α-Al2O3 [R-3c, #167], lanthanum–zinc complex (La_Al–Zn_Al), in the q = -1 charge state
functional: r²SCAN
remark: such values missed their lab check, which had only other elements
Al 2p initial-state CLS (binding-energy scale, perfect-crystal reference) of one atom at a distance of 2.4 Å from the defect centre: -0.64 eV
Al 2p initial-state CLS (binding-energy scale, perfect-crystal reference) of one atom at a distance of 4.1 Å from the defect centre: -0.60 eV